Sn2O3, Bi substituting for Sn (6-fold site) in a sheet, 1 in 12 | MS-PBEl (remark: doubtful) | CBM depth below vacuum: 5.4 eV
LaY3Ni4O10 (Pm) | PET-MAD-S 1.6 (machine-learned potential) | isotropic aggregate V$_{S}$: 3.162 km s⁻¹ | Θ$_{D}$ (elastic): 462.6 K
zinc metastannate (ZnSnO$_{3}$) (Pnc2, no. 30), (010) surface plane, t$_{film}$ = 15.6 Å | mBEEF | VBM depth below vacuum: 6.3 eV
TaNbSn (100) (I4mm, no. 107), t$_{film}$ = 5.3 Å | DFT (r2SCAN) | WF: 4.0 eV
CaLaIrCu (Amm2) | DFT (PBEsol) | softest optical mode frequency at q = 0 (negative if unstable): 88.15 cm^-1
Zr$_{2}$Ni$_{2}$In (100) (Cmmm, no. 65), t$_{film}$ = 7.8 Å | DFT (PBEsol) | γ$_{surf}$: 2.0 J m-2
Fe$_{2}$CoPtNi$_{2}$ (110) (P4mm, no. 99), t$_{film}$ = 7.3 Å | DFT (r2SCAN) | WF: 4.7 eV
Fe$_{2}$Mo (10$\bar{1}$0) (P6$_{3}$/mmc, no. 194), t$_{film}$ = 4.0 Å | DFT (r2SCAN) | mean density of states in a window of roughly ±0.2 eV centred on E$_{F}$: 0.804 states/eV per atom | electron spin polarization in an energy window around E$_{F}$: -31.62 % | largest atomic spin magnetic moment: 3.189 Bohr magnetons